PBEsol on HSE06 geometries run on bixbyite In2O3 (space group Ia-3), C on O's site, charge +3, spin 1/2, about C1 symmetry, nucleus: In with 3 O at 2.01 to 2.32 Å and 1 C at 2.12 Å, with the most spin (remark: this charge is never the stable one; the isotropic part lacks core polarization) finished: ¹¹⁵In isotropic hyperfine constant = 790 MHz, ¹¹⁵In anisotropic HF coupling A_aniso (A∥ = A_iso + 2A_aniso) = 54.2 MHz